Computed values

Q: What does WC give for ZrAuZn2 (space group Fm-3m)?
A: The formation energy is -0.3 eV/atom.

Q: What does HSE06 hybrid DFT give for Zn$_{2}$Cd$_{2}$CaSe$_{5}$ (space group R3m)?
A: The formation energy is -1.0 eV/atom.

Task: estimate the r2SCANh result for carbonyl sulfide (space group R3m).
Answer: theoretical smallest direct gap 6.256 eV

Task: estimate the BEEF-vdW result for ZrHfN$_{2}$O (space group I4mm) (+1% strain applied along the [110] axis).
Answer: energy relative to the unstrained cell 1.156 meV/atom and uniaxial stress, positive in tension 2.228 GPa